First-principles data

According to r2SCAN meta-GGA, the V_Si–C complex in Mo3Si (space group Pm-3n) (C next to 6 Mo) has a vibrational energy ħω of C in the fixed host (lowest of three modes) of 20 meV, a vibrational energy ħω of C in the fixed host (middle of three modes) of 27 meV and a vibrational energy ħω of C in the fixed host (highest of three modes) of 42 meV.